rutile TiO2, Ni on the Ti site (NiTi), charge +1, spin 1/2, about C1 symmetry, nucleus: Ti with 6 O at 1.80 to 2.19 Å, 2.19 Å from the atom with the most spin by PBEsol on HSE06 geometries (remark: not checked against measurements; this charge is never the stable one; the ground state is unsure) => nuclear quadrupole coupling constant C_Q of ⁴⁷Ti 29.4 MHz
RuCl2(CO)3 adsorbed on the Al-terminated RuAl(100) surface pre-covered by 3.7 Cl nm⁻², supercell area of 1.07 nm² by optB88-vdW//rev-vdW-DF2 (remark: the same calculation in rev-vdW-DF2 missed its lab check on clean surfaces; the search may have missed a lower arrangement of the layer) => ΔE_ads (negative for stable adsorption) -4.28 eV
W2C [P-31m], Sb diffusing by the vacancy mechanism, substitutional on the W site, paired with V_W by DFT (r2SCAN) => q_Bader(Sb) at the transition state 0.56 e, transition-state antimony magnetic moment 0 μB, relaxation volume at the saddle point 3.1 Å3, shortest Sb-C interatomic distance at the saddle point 2.22 Å, shortest Sb-W interatomic distance at the saddle point 2.62 Å
4H-SiC, Cl on the C site adjacent to Sc on the Si site (ClC–ScSi), lowest formation energy configuration for each q by hybrid DFT (HSE06) (remark: not checked against measurements) => ΔE^f (q = +1, E_F = E_v, hydrostatic, ΔV/V_0 = -1.5%) 430 meV, ΔE^f (q = +1, E_F = E_v, hydrostatic, ΔV/V_0 = +1.5%) -423 meV, ΔE_form (-2% biaxial strain, (001) plane, q = +1, E_F at VBM) 1439 meV, ΔE_form (+2% biaxial strain, (001) plane, q = +1, E_F at VBM) -1267 meV, formation energy at -1% strain under [100] uniaxial stress relative to the unstrained crystal, charge state +1, energetically most favourable orientation, Fermi level at the valence band maximum 319 meV, formation energy at +1% strain under [100] uniaxial stress relative to the unstrained crystal, charge state +1, energetically most favourable orientation, Fermi level at the valence band maximum -247 meV
monoclinic HfO2 [P21/c], Sn on Hf's site next to W on Hf's site, in its lowest form at each charge by DD-r2SCAN (remark: the supercell may bias an open shell's anisotropy; not checked against measurements) => slope of defect formation energy vs. (001) biaxial tensile strain, charge state +1, Fermi level at VBM 172 meV/%, formation energy change per unit tensile strain under [100] uniaxial stress, q = +1, E_F at the valence band maximum 62 meV/%
monoclinic ZrO2, Hf on the Zr site adjacent to Ta on the Zr site (HfZr–TaZr), charge state +1 by DFT (r2SCAN) => net Bader charge of one zirconium atom located 5.2 Å from the centre of the defect 2.67 e
interstitial Pb in a-SiN:H with 20 at.% H, energetically preferred site of each cell, arithmetic mean over cells by PBEsol on r2SCAN geometries (remark: not checked against measurements; the glass is a bond-switching model; the guest binds to a flaw of the glass in some cells; inside a band) => (+4/+2) level relative to the valence band maximum -0.42 eV
reaction CH3* → CH2* + H* on Si-terminated PtSi(011) (axes b < a < c) precovered with 3.8 CH3 per nm², supercell area of 1.58 nm² by optB88-vdW//rev-vdW-DF2 (remark: not checked against measurements) => reaction energy relative to isolated adsorbed species, without coadsorbate interactions 0.78 eV
TiSi2 [Cmcm], He_i migration, highest TS for [001] diffusion, He coordination: 2 Ti + 4 Si by DFT (r2SCAN) => energy ħω of the lower of the two He modes transverse to the diffusion path (frozen lattice) 71 meV, higher He vibrational frequency ħω normal to the jump path in a rigid host lattice 90 meV
CH3OH* to CH3* + OH* conversion on an acac-precovered Ru(0001) surface (2.5 acac per nm²), 1.59 nm² cell, acac: acetylacetonate by harmonic transition-state theory on RPBE//rev-vdW-DF2 (remark: the barrier may be too high, as the path starts above the reactants' lowest state; the barrier may be too low, as DFT didn't follow the whole path; the reactant is unbound in this method, so this means little) => log10(k_1/s⁻¹), forward step, T = 200 °C 3.9, log10(k_1/s⁻¹), forward step, T = 300 °C 5.7, log10(k_1/s⁻¹), forward step, T = 400 °C 7.0
reaction AlCl3* → AlCl2* + Cl* on Al-terminated Al3Ti(110) precovered with 3.6 N(CH3)2 per nm², supercell area of 1.4 nm² by RPBE//rev-vdW-DF2 (remark: the barrier may be too high, as the path starts above the reactants' lowest state) => forward activation barrier from the adsorbed reactant 1.27 eV, transition-state energy relative to the gas-phase reactant 1.25 eV, transition-state energy relative to that on the clean surface, both referenced to the gas phase 2.22 eV
the reaction RhCl(CO)2* → RhCl(CO)* + CO* on Si-terminated MnP-type RhSi(011) (axes b < a < c) precovered with 7.6 Cl per nm², 1.58 nm² cell by r2SCAN+rVV10//rev-vdW-DF2 (remark: the same calculation in rev-vdW-DF2 missed its lab check on clean surfaces' barriers; the layer rearranges into a higher form than its reference, and a lower one may exist; an adsorbed state may be short-lived) => forward activation barrier from the adsorbed reactant 0.67 eV
bare Cu2O (111) substrate, O atom (bonded to H and C; donating an H bond to O) of intact adsorbed acetic acid, surface coverage 0.81 nm⁻² by PBEsol ΔSCF on r2SCAN+rVV10 geometries (remark: not checked against measurements; another termination may be more stable; the surface is metastable, as it has a lower form; includes a rearrangement of the slab; less sure, as electrons probably drifted into a level that the hole pulls down) => O 1s binding energy shift relative to O bonded to H and C in gas-phase AcOH -1.60 eV
ferroelectric Pca2_1 Hf0.5Zr0.5O2(111) film sandwiched between Ru(0001) electrodes under short-circuit conditions, 6 cation planes thick, ordered alloy, hcp Ru strained to fit the film, abrupt single-domain model, polarization counted from cubic fluorite, polarized from bottom to top, with one O vacancy just under cation plane 6 from the bottom (by its place in the cubic fluorite), on a site that is fourfold in the bulk, one per 45 Å², neutral cell, planes counted from the interface that the polarization points away from by r2SCAN+rVV10 (remark: not checked against measurements; the vacancy moved to another sort of site, and these values are for that one) => PDOS of cation plane 1 at the Fermi level 0.094 per eV per cation, PDOS of cation plane 2 at the Fermi level 0.0055 per eV per cation, PDOS of cation plane 3 at the Fermi level 0.00026 per eV per cation, PDOS of cation plane 4 at the Fermi level 0.00047 per eV per cation, PDOS of cation plane 5 at the Fermi level 0.0092 per eV per cation, PDOS of cation plane 6 at the Fermi level 0.19 per eV per cation
amorphous indium gallium oxide with an atomic In:Ga ratio of 1:1, In atom (bonded to 5 O at 2.06 to 2.20 Å), non-defective cell, melt-quench realization 8 by DFT (r2SCAN) (remark: such values missed their lab check, which had only other elements; a learned potential made the glass; the sign means little, as η is near 1) => ¹¹⁵In C_Q -151 MHz, electric field gradient asymmetry parameter 0.93
the gas-phase protolysis WBr5 + CH3OH → W(CH3O)Br4 + HBr by transition-state theory with Eckart tunneling on ωB97M-V//ωB97X-D3(BJ) (remark: this method missed its lab check on rates; strong spin-orbit coupling is left out) => log10(k_∞/k_coll) at 100 °C -4.9, log10(k_∞/k_coll) at 200 °C -5.0, log10(k_∞/k_coll) at 300 °C -5.0, log10(k_∞/k_coll) at 400 °C -5.1
α-cristobalite SiO2 (101) with silanol number α_OH = 4.9 nm⁻² (single silanols), O atom (in C3H9O4Si; bonded to C and Si; accepting an H bond from O) of the adsorbed product of the step O-SiHMe(OEt)* + O3 → O-SiH(OEt)(OOOMe)* (earlier: SiHMe(OEt)2 binds at O-H and loses OEt as EtOH), surface coverage 0.61 nm⁻² by r2SCAN+rVV10 (remark: the product may have lower forms) => d(O–C) 1.44 Å, d(O–Si) 1.63 Å, r(H···A) as hydrogen-bond acceptor from O–H 1.68 Å, z − z(top heavy atom of the adsorbate-free surface) 1.3 Å
an adatom of Mn on free-standing monolayer 2H-MoS2 by hybrid DFT (HSE06) (remark: such values missed their lab check) => (+2/+1) level relative to the valence band maximum -0.18 eV, (+2/+1) level's depth below the conduction band minimum 2.41 eV, position of the +2/+1 defect transition level relative to E_vac -6.56 eV, (+1/0) level relative to the valence band maximum 1.65 eV, (+1/0) level's depth below the conduction band minimum 0.57 eV, position of the +1/0 defect transition level relative to E_vac -4.72 eV
amorphous In-Ga-Zn-O (In:Ga:Zn = 2:3:1), O atom (bonded to 3 In and 1 Ga; 3.08 Å from the defect) at an O vacancy holding two H (charge +2; as one H on metal and a hydroxyl; the missing O was bonded to 1 In and 2 Ga; nearest metals Ga at 1.9 Å, In at 2.1 Å, Ga at 2.5 Å, In at 3.1 Å and Ga at 3.5 Å) by HSE06 on r2SCAN geometries (remark: such values missed their lab check; a learned potential made the glass; the sign means little, as η is near 1) => electric quadrupole coupling constant C_Q of the O-17 nucleus 2.80 MHz
α-GaN, Li on the Ga site adjacent to Zn on the Ga site (LiGa–ZnGa), lowest formation energy configuration for each q by hybrid DFT (HSE06) (remark: the pair may not be bound; its two charges lie on unlike sites or axes; not checked against measurements) => (-1/-2) level relative to the valence band maximum 1.06 eV, rate of change with pressure of E_T − E_V for the (-1/-2) level -4 meV/GPa, pressure dependence of the (-1/-2) level depth below E_C, d(E_C − E_T)/dP 42 meV/GPa
single Mg adatom on clean GaAs(110) by r2SCAN+rVV10 => adatom–Ga bond length (shortest) at the most stable site 2.59 Å, height above the topmost atom of the clean surface at the most stable adsorption site 0.80 Å, Bader charge at the most stable site 1.38 e, adatom spin moment magnitude (Hirshfeld) at the preferred adsorption site 0.00 μB
interstitial hydrogen near the 4H-SiC(1-100)/SiO2 interface, 1.8 Å into the 4H-SiC from interface 2, bonded to 1 Si at charge +1, bonded to 1 Si at charge -1 by DFT (r2SCAN) (remark: one site in one model; includes a wider rearrangement of the stack; involves a charge that breaks a bond of the interface's own; the defect moves or rebonds away from this site; the same calculation in HSE06 missed its lab check) => effective U for charge state 0 1.37 eV
Ga replacing Hf near the interface of an amorphous HfO2 layer on amorphous InGaZn4O7, d = 6.0 Å from interface 2 into a-HfO2, local coordination 6 × O by HISS (remark: one site in one model; shallow levels aren't counted) => stable charge state at the VBM of amorphous InGaZn4O7 3 e, stable charge state with the Fermi level at the conduction band minimum of a-InGaZn4O7 -1 e
reaction Sc(MeCp)* + H* → Sc* + MeCpH* on Sc/Si-terminated ScSi(010) (axes c < a < b), MeCpH: 1-methylcyclopentadiene by RPBE//rev-vdW-DF2 (remark: the saddle is only one stage's, and another may be higher; a lower path, on which other bonds change too, may exist; DFT didn't follow the whole path) => activation energy relative to the separately adsorbed reactants 2.62 eV